Formula & Symmetry & Functional & Atomic volume [Å3/atom] \\
\hline
Y$_4$FeAs$_4$O & Pmmn, no. 59 & r2SCAN+rVV10 & 21.5 \\